Within PBE, rhombohedral CdZn2In2O6 in R3m, #160 is found to have a mean electron mass of 0.12 electron masses.
Within PBE+D3(BJ), rhombohedral ordered CdS0.75Se0.25 in R3m, #160 ((0001)-plane biaxial strain: +2%, cell clamped out of plane) is found to have a mean electron mass of 0.09 electron masses.